First-principles data

substitutional niobium on an titanium site in a-Ru50Ti50, average over sites | RPBE on r2SCAN geometries (remark: not checked against measurements; a learned potential made the glass; only 1 site gave a value) | substitution energy relative to bulk Nb and bulk Ti 0.56 eV
a-In–Ga–Zn–O with cation ratio In:Ga:Zn = 1:3:2, O atom (of those within 4 Å) whose 1s level changes most at an O vacancy (charge +2) | r2SCAN ΔSCF (remark: not checked against measurements; a learned potential made the glass; without the cell's charged background, about 0.2 eV higher per unit of positive charge; some sites include a lasting rearrangement of the glass) | O 1s core-level shift (CLS) averaged over 33 sites and referenced to the mean O binding energy in the defect-free film 0.34 eV | XPS binding-energy shift of O 1s from the oxygen average in the defect-free film (lowest value among 33 sites) -0.66 eV | shift in O 1s core-electron binding energy (ΔCEBE) from the O average of the film without defects, maximum of 33 sites 0.96 eV | O 1s XPS binding energy shift from the oxygen average of the defect-free film, mean of the 5 sites coordinated to 1 In and 2 Ga 0.46 eV
wurtzite AlN (space group P63mc), Be on Al's site next to a vacancy of N, net spin 0 μB at charge +2 and 1 μB at charge +1 | HSE06 | ε(+1/+2) − E_v 1.59 eV | E_c − ε(+1/+2) 4.00 eV
InGaZnO4 (space group R3m) doped with 1.4×10²¹ cm⁻³ Ce on 11.1% of the Zn sites, layered Ga/Zn ordering, periodically repeated neutral impurities, r2SCAN lattice of the pure host crystal, spin-orbit coupling not included | HSE06 on r2SCAN geometries (remark: this method missed its lab check) | absorption-edge blueshift of the pristine host in the rigid-band approximation (RBA) at equivalent electron doping 1.341 eV | Drude effective mass of the dopant-free host with as many conduction electrons, modelled with rigid bands 0.455 m₀ | unscreened plasmon energy of the undoped host at matched electron density in the rigid-band approximation (RBA) 2.03 eV
TiB2 (space group P6/mmm), Zr migration by the vacancy mechanism, on Ti's site, paired with a vacancy of Ti | r²SCAN (remark: this method missed its lab check; may not be converged with the cell's size) | activation energy of diffusion at a fixed vacancy concentration 6.34 eV
(0001) face of bare rhenium, ordered monolayer of the thiol C8H18S (R-SH → RS* + ½ H2, R = octyl) | BEEF-vdW on rev-vdW-DF2 geometries (remark: not checked against measurements; a small difference, which magnifies errors) | reaction energy per additional molecule as coverage goes from 3.81 to 4.36 nm⁻² (negative if favourable) -1.2 eV | reaction energy per additional molecule as coverage goes from 4.36 to 5.08 nm⁻² (negative if favourable) -1.7 eV
formation of AlF2 and GeH3F from AlF3 and GeH3 via gas-phase abstraction | r2SCAN-D4//ωB97X-D3(BJ) (remark: the same calculation in ωB97M-V missed its lab check on activation energies; the saddle lies below the separated products) | activation enthalpy at 298 K relative to the separated reactants on the doublet surface 41.1 kJ/mol
interstitial H near the interface of orthorhombic HfO2(100) on amorphous SiO2, 4.0 Å into the orthorhombic HfO2 from interface 2, bonded to 1 O at charge +1, bonded to 3 Hf at charge -1 | r²SCAN (remark: one site in one model; the same calculation in HSE06 missed its lab check) | E_t − E_V (+1/-1, o-HfO2) 3.17 eV
wurtzite GaN (space group P63mc), F on N's site next to Fe on Ga's site, charge +1, Cs symmetry, atom: the defect's F, with 3 Ga as neighbours | r²SCAN | Einstein wavenumber ν̃_E in the stiffest direction with the remaining atoms held fixed 296 cm⁻¹ | second-highest vibrational wavenumber from the single-atom partial Hessian (all other atoms frozen) 275 cm⁻¹ | Einstein-oscillator wavenumber ν̃_E for one atom vibrating along its axis of smallest force constant in an otherwise rigid lattice 228 cm⁻¹
gaseous MoO2H(iPr-amd), name: (N,N'-diisopropylacetamidinato)hydridodioxomolybdenum | ωB97M-V//ωB97X-D3(BJ) | Mo-centred 4d character of the orbital holding the additional electron in the structurally relaxed anion 68 % | O-centred 2p character of the orbital holding the additional electron in the structurally relaxed anion 18 % | C-centred 2p character of the orbital holding the additional electron in the structurally relaxed anion 5 % | fraction of the relaxed anion's excess-electron orbital outside the occupied free-atom shells 5 % | excess-electron orbital RMS radius (optimised anion) 1.6 Å
the reaction SiHCl3* → SiHCl2* + Cl* on Si-terminated tetragonal MoSi2(112) precovered with 8.1 CO per nm², 1.24 nm² cell | optB88-vdW//rev-vdW-DF2 (remark: the same calculation in rev-vdW-DF2 missed its lab check on clean surfaces' barriers; the layer has a lower arrangement that the search missed; the barrier may be too high, as the path starts above the reactants' lowest state; the surface itself rearranges; counts from the reactant's rearranged layer; the top may be too high, as its layer is in a higher form than the reactant's; may include a further rebuilding of the surface; a lower path, on which other bonds change too, may exist) | apparent activation energy relative to the gas-phase reactant 0.98 eV
conversion of the ethyl ligand to ethylidene, Ru(C2H5)Cp(CO)2* → Ru(CH3CH)Cp(CO)2* + H*, on Ru(10-15) bearing 4.1 C2H5 per nm², in-plane cell area 1.69 nm² | harmonic transition-state theory on r2SCAN+rVV10//rev-vdW-DF2 (remark: the same calculation in rev-vdW-DF2 missed its lab check on clean surfaces' barriers; may be too fast, as any rise to the separated fragments isn't counted) | log10 of the forward rate constant in s⁻¹ at 200 °C 13.0 | log10 of the forward rate constant in s⁻¹ at 300 °C 13.1 | log10 of the forward rate constant in s⁻¹ at 400 °C 13.1
sphalerite-type cadmium telluride, rhenium-on-cadmium substitution (Re_Cd) | r2SCAN+rVV10 with HSE06 band edges (remark: a further charge may be stable) | q_max (stable charge states) 2 e | lowest stable defect charge state 0.00 e
the gas-phase reaction Ni(OAc)2 → Ni(OAc) + OAc | a collision-limit estimate on ωB97M(2)//PBE0-D3(BJ) (remark: not checked against measurements; a ground state's spin is unsure) | log10 of an upper bound on the high-pressure rate constant in s⁻¹ at 200 °C -24.0 | log10 of an upper bound on the high-pressure rate constant in s⁻¹ at 300 °C -16.5 | log10 of an upper bound on the high-pressure rate constant in s⁻¹ at 400 °C -11.2
first transition state encountered when aqueous F⁻ breaks the Si-O bond of Si(OH)2F-OSiH3 (a cluster representing SiO2), 2 further explicit waters, etchant at 1 mol/L, associative path; at this point: Si-F forms | ωB97M-V/SMD//B3LYP-D4 | Wiberg bond order between the central Si and the leaving O 0.71 | q_IAO(central Si) 1.97 e | net atomic charge of the leaving O from IAO population analysis -1.02 e | Wiberg index for the partially formed Si-F bond 0.17
the product complex of the gas-phase ligand exchange Al(CH3)2Cl + BBr3 → Al(CH3)BrCl + BBr2CH3, singlet | ωB97X-D3(BJ) | ΔS(298 K, 1 bar) relative to separated reactants -184.3 J/(mol K) | aluminum–bromine interatomic distance for the additional bond joining the reactants 2.42 Å | Al-Br Mayer bond order (extra bond between the reactants) 0.70 | hydrogen–boron interatomic distance for the additional bond joining the reactants 2.23 Å | H-B Mayer bond order (extra bond between the reactants) 0.13 | sum of Hirshfeld charges on the atoms of the first reactant -0.03 e
α-cristobalite SiO2(101) slab bearing 4.9 NH2 per square nanometer of surface, band of the antisymmetric Si-C stretch of CH3 bonded to Si (mixed with the symmetric Si-N stretch of NH bonded to two Si; the higher in wavenumber of 2 such; one mode per cell) at the reacting site after the step N-H* + SiMe3(NMe2) → N-SiMe3* + HNMe2, in-plane cell area of 1.6 nm² | rev-vdW-DF2 (remark: one of several forms of this termination; the product may have lower forms) | average length of the stretching bonds 1.880 Å
amorphous HfO2/amorphous InGaZnO4 heterostructure, O atom (bonded to 1 O at 1.46 Å and 2 Hf at 2.25 to 2.29 Å; bonded to the added O; 1.9 Å into the amorphous HfO2 from the interface) at interstitial O (charge 0; 0.5 Å into the amorphous HfO2 from the interface) in a stack | PBEsol ΔSCF on HSE06 geometries (remark: atoms' shifts narrowly missed their lab check; one small model of the interface) | O 1s chemical shift relative to the same atom in the absence of the defect 2.36 eV | O 1s initial-state shift referenced to the same atom without the defect 2.23 eV | final-state contribution to the O 1s core-level shift relative to the same atom without the defect 0.13 eV
HO2⁻-mediated oxidation of the Si-Si bond of SiF3-Si(SiH3)2GeH3 (cluster model for SiGe) in water, reactants plus 3 explicit H2O, etchant conc. 1 M, multistep oxidative route | r2SCAN-D4/SMD//B3LYP-D4 (remark: this method missed its lab check) | Gibbs free energy of the reactant complex relative to the separated reactants at 25 °C 16.9 kJ/mol | ΔG of the adduct intermediate with respect to the separate reactants at 25 °C -59.8 kJ/mol | ΔG(TS2) vs. separated reactants (Si–O formation, Si–Si and O–O scission, H transfer, 25 °C) -65.3 kJ/mol | G(product complex) − G(separated reactants) at 25 °C -561.8 kJ/mol
Rh (rhodium) (space group Fm-3m), Ta randomly substituted for Rh, concentration of 5.8 per 100 host sites | PBEsol | N(E_F) 1.2 states/(eV atom)
glassy SiO_x at x = 1.5 (Si44O66 structural model), one HF molecule, at one cell's bottleneck, in a ring of 8 Si and 7 O atoms, centred 1.81 Å from the nearest atom of the undisturbed glass, closest contact H to O 1.68 Å | rev-vdW-DF2 on r2SCAN+rVV10 geometries (remark: not checked against measurements; the glass is a bond-switching model) | activation energy for permeation, from the gas phase to the top of the easiest path through the glass 0.59 eV | diffusion barrier (highest point on the lowest-barrier path through the glass, relative to the lowest-energy site) 1.11 eV
an O vacancy with added H near the interface of amorphous Al2O3 on amorphous SiO2, 0.5 Å into the amorphous Al2O3 from interface 2 | HSE06 (remark: one site in one model; the passivant doesn't stay bonded at the defect; its depth differs with its charge) | total spin magnetic moment (q = +3) 0.00 μB | d_min of the H atom (bond to O, q = +3) 0.984 Å | partial charge of the hydrogen atom from intrinsic atomic orbitals, charge state +3 0.43 e
unsupported (100) nanosheet comprising 6 cationic layers of orthorhombic Pca21-Hf0.5Zr0.5O2, polar axis c, Hf and Zr in alternate planes, 1×2 cell, bare, doped with 1 Ti for Hf per 51 Å² cell, dopants in the second cation layer at the face with the lower vacuum level before doping | r2SCAN+rVV10 (remark: not checked against measurements) | mean doping-induced bond-vector change in cation layer 1 from the face with the higher pre-doping vacuum level 0.01 Å | mean doping-induced bond-vector change in cation layer 2 from the face with the higher pre-doping vacuum level 0.01 Å | mean doping-induced bond-vector change in cation layer 3 from the face with the higher pre-doping vacuum level 0.02 Å | mean doping-induced bond-vector change in cation layer 4 from the face with the higher pre-doping vacuum level 0.05 Å | mean doping-induced bond-vector change in cation layer 5 from the face with the higher pre-doping vacuum level 0.16 Å | mean doping-induced bond-vector change in cation layer 6 from the face with the higher pre-doping vacuum level 0.11 Å
BiSbTe3 (space group P2/m), Nb on Sb's site, an ordered alloy | HSE06 (remark: an unsure finite-size correction; spin-orbit coupling matters here, and is left out; less sure for a partly filled d or f shell; a charge may not be stable; this method missed its lab check) | ε(+1/+2) − E_v 0.11 eV | E_c − ε(+1/+2) 0.53 eV | ε(0/+1) − E_v 0.26 eV | E_c − ε(0/+1) 0.37 eV | ε(-1/0) − E_v 0.55 eV | E_c − ε(-1/0) 0.09 eV